compound	symmetry	case	theory	total spin magnetic moment of the cell [Bohr magnetons]	largest single-site spin moment (m_max) [Bohr magnetons]
LiBSiO4	I-4	tin-on-boron substitution, 1 in 5	r²SCAN	1	0.114